DFT results

r²SCAN predicts that NiCu2Sn2 intermetallic (space group P-6m2) has an electronic DOS in a window of about ±0.2 eV centered on the Fermi energy of 0.237 states/eV per atom. r2SCAN+SOC predicts that Ti4PAsBiSb (space group P2/m) has an electronic DOS in a window of about ±0.2 eV centered on the Fermi energy of 0.648 states/eV per atom. GGA-PBEsol predicts that SrMgPd2Ga intermetallic (space group I-4m2) has an electronic DOS in a window of about ±0.2 eV centered on the Fermi energy of 0.454 states/eV per atom, an arithmetic mean of the Voigt and Reuss shear moduli of 22.47 GPa, an aggregate Young's modulus Y (VRH) of 61.14 GPa, a single-crystal elastic constant C11 of 96.86 GPa, a single-crystal elastic constant C12 of 48.88 GPa and a single-crystal elastic constant C13 of 67.07 GPa. LDA gives antiperovskite Sc3InN (ε_[110] = -3.6%, uniaxial) an electronic DOS in a window of about ±0.2 eV centered on the Fermi energy of 0.463 states/eV per atom. PBEsol+SOC gives Ca2AuZn2 intermetallic (space group Immm) an electronic DOS in a window of about ±0.2 eV centered on the Fermi energy of 0.592 states/eV per atom. GGA-PBEsol predicts that MoNbNi intermetallic (space group Ima2) has an electronic DOS in a window of about ±0.2 eV centered on the Fermi energy of 0.951 states/eV per atom, an arithmetic mean of the Voigt and Reuss shear moduli of 102.5 GPa, an aggregate Young's modulus Y (VRH) of 269.2 GPa, an orientationally averaged unscreened plasma frequency of 3.512 eV, a directionally averaged resistivity–mean free path product of 11.86 10⁻¹⁶ Ω m² and a Poisson's ratio (Voigt–Reuss–Hill average) of 0.313. GGA-PBEsol gives Cu2HgGeSe2Te2 (space group Fmm2) (ε_biax = +0.8% in the (010) plane) an electronic DOS in a window of about ±0.2 eV centered on the Fermi energy of 0.110 states/eV per atom, an E_strained − E_unstrained of 1.033 meV per atom and an average in-plane normal stress (+ tensile, − compressive) of 0.790 GPa. GGA-PBEsol predicts that Pt3Si2 (space group P-3m1) has an electronic DOS in a window of about ±0.2 eV centered on the Fermi energy of 0.378 states/eV per atom, an orientationally averaged unscreened plasma frequency of 7.178 eV, an ab-plane unscreened plasma frequency of 7.667 eV, a c-axis unscreened plasma energy of 6.083 eV, a directionally averaged resistivity–mean free path product of 8.920 10⁻¹⁶ Ω m² and an in-plane ρλ product of 7.846 10⁻¹⁶ Ω m². PBEsol+SOC predicts that ScMn2Si2 (scandium manganese silicide) (space group I4/mmm) (keeping the DyMn2Si2 lattice) has an electronic DOS in a window of about ±0.2 eV centered on the Fermi energy of 0.596 states/eV per atom, a maximum site-projected spin moment of 1.866 μ_B and a maximum on-site orbital magnetic moment (absolute value) of 0.028 μ_B. optB88-vdW predicts that Hf3S2Se2Te2 (space group P3m1) has an electronic DOS in a window of about ±0.2 eV centered on the Fermi energy of 0.193 states/eV per atom. AM05 gives γ-TiAl an electronic DOS in a window of about ±0.2 eV centered on the Fermi energy of 0.928 states/eV per atom and a mean magnitude of the group velocity on the Fermi surface of 3.623 10⁵ m/s. AM05 gives V4WRu intermetallic (space group Cmmm) (ε_biax = -2% in the (001) plane) an electronic DOS in a window of about ±0.2 eV centered on the Fermi energy of 0.496 states/eV per atom. r²SCAN predicts that Mg3YCu4 intermetallic (space group P4/mmm) has an electronic DOS in a window of about ±0.2 eV centered on the Fermi energy of 0.456 states/eV per atom. r²SCAN gives CdMnP (cadmium manganese phosphide) (space group P4/nmm) an electronic DOS in a window of about ±0.2 eV centered on the Fermi energy of 0.316 states/eV per atom, a spin polarization P close to the Fermi level of 2.88 % and a maximum site-projected spin moment of 3.740 μ_B. SCAN+rVV10 predicts that WTiSi3C5 (space group P3m1) (ε_[11-20] = -0.8%, uniaxial) (remark: doubtful: the cells may differ in a second way, such as a distortion that only some of them made, so their differences needn't come from the stated change) has an electronic DOS in a window of about ±0.2 eV centered on the Fermi energy of 0.236 states/eV per atom, an E_strained − E_unstrained of -1.118 meV per atom and a longitudinal stress in uniaxial tension (+) or compression (−) of -1.199 GPa. rMS-RPBEl gives BaMnSnSb (space group Cmcm) an electronic DOS in a window of about ±0.2 eV centered on the Fermi energy of 0.565 states/eV per atom, a spin polarization P close to the Fermi level of -27.87 % and a maximum site-projected spin moment of 3.961 μ_B. LDA (VWN) predicts that Ti3Co2Ga3 intermetallic (space group P-62m) has an electronic DOS in a window of about ±0.2 eV centered on the Fermi energy of 0.526 states/eV per atom. r2SCAN+SOC predicts that Hf6NiGe2 (hafnium nickel germanide) (space group P-62m) (uniaxially strained by +1% along [0001], zero transverse strain) has an electronic DOS in a window of about ±0.2 eV centered on the Fermi energy of 0.837 states/eV per atom, an E_strained − E_unstrained of 0.942 meV per atom and a longitudinal stress in uniaxial tension (+) or compression (−) of 1.630 GPa. HSE06+D3(BJ) gives TaNb3Se2 (tantalum niobium selenide) (space group P4mm) (ε_biax = -3% in the (001) plane) an electronic DOS in a window of about ±0.2 eV centered on the Fermi energy of 0.365 states/eV per atom, an E_strained − E_unstrained of 45.63 meV per atom and an average in-plane normal stress (+ tensile, − compressive) of -14.72 GPa. HSE predicts that ZrRh2Li intermetallic (space group P4/mmm) (shear strain of +3.6% between the [110] and [001] directions) has an electronic DOS in a window of about ±0.2 eV centered on the Fermi energy of 0.350 states/eV per atom, a mean magnitude of the group velocity on the Fermi surface of 6.524 10⁵ m/s, an E_strained − E_unstrained of 3.836 meV per atom and a shear stress σs of 2.351 GPa. HSE gives CaAg2 (space group Imma) (-3% biaxial strain in the (010) plane) an electronic DOS in a window of about ±0.2 eV centered on the Fermi energy of 0.326 states/eV per atom, an E_strained − E_unstrained of 16.38 meV per atom and an average in-plane normal stress (+ tensile, − compressive) of -3.705 GPa. TASK gives FeCo4Pd intermetallic (space group P3m1) (keeping the FeCo4Ni lattice) an electronic DOS in a window of about ±0.2 eV centered on the Fermi energy of 0.812 states/eV per atom, a spin polarization P close to the Fermi level of -69.86 % and a maximum site-projected spin moment of 2.805 μ_B. SCAN predicts that AuNiSn intermetallic (space group P4/nmm) (keeping the CuNiSn lattice) has an electronic DOS in a window of about ±0.2 eV centered on the Fermi energy of 0.536 states/eV per atom. r²SCAN predicts that BaTiP2 (barium titanium phosphide) (space group R-3m) (keeping the BaZrP2 lattice) has an electronic DOS in a window of about ±0.2 eV centered on the Fermi energy of 0.209 states/eV per atom and a mean magnitude of the group velocity on the Fermi surface of 4.276 10⁵ m/s. GGA-PBEsol predicts that CaYPt2 intermetallic (space group P4/mmm) (ε_[001] = -0.75%, uniaxial) has an electronic DOS in a window of about ±0.2 eV centered on the Fermi energy of 0.414 states/eV per atom, a mean magnitude of the group velocity on the Fermi surface of 7.146 10⁵ m/s, an E_strained − E_unstrained of 0.215 meV per atom and a longitudinal stress in uniaxial tension (+) or compression (−) of -0.628 GPa. SOGGA predicts that Ga2NSb (space group Pmc2_1) (under an applied pressure of 8 GPa) has an electronic DOS in a window of about ±0.2 eV centered on the Fermi energy of 0.234 states/eV per atom. LDA predicts that ZrPd2Ga intermetallic (space group Fm-3m) has an electronic DOS in a window of about ±0.2 eV centered on the Fermi energy of 0.660 states/eV per atom and a mean magnitude of the group velocity on the Fermi surface of 3.857 10⁵ m/s. HISS+SOC gives Mo2ReSSe5 (space group Cm) (-2.4% biaxial strain in the (001) plane, other dimensions held) an electronic DOS in a window of about ±0.2 eV centered on the Fermi energy of 0.346 states/eV per atom. vdW-DF2 gives LaAu4In2 intermetallic (space group I4/mmm) an electronic DOS in a window of about ±0.2 eV centered on the Fermi energy of 0.512 states/eV per atom. GGA-PBEsol gives ZrRuFePb intermetallic (space group F-43m) (keeping the ZrRuFeSn lattice) an electronic DOS in a window of about ±0.2 eV centered on the Fermi energy of 0.237 states/eV per atom, a mean magnitude of the group velocity on the Fermi surface of 2.272 10⁵ m/s and a maximum site-projected spin moment of 0.000 μ_B. LDA predicts that hexagonal Sb2Te (space group P-3m1) (+1.6% uniaxial strain along [1-100], other dimensions held) has an electronic DOS in a window of about ±0.2 eV centered on the Fermi energy of 0.084 states/eV per atom, an E_strained − E_unstrained of 2.109 meV per atom and a longitudinal stress in uniaxial tension (+) or compression (−) of 1.411 GPa. r2SCAN-L gives TiNb3 intermetallic (space group Fm-3m) (keeping the TiW3 lattice) an electronic DOS in a window of about ±0.2 eV centered on the Fermi energy of 1.675 states/eV per atom and a mean magnitude of the group velocity on the Fermi surface of 4.317 10⁵ m/s.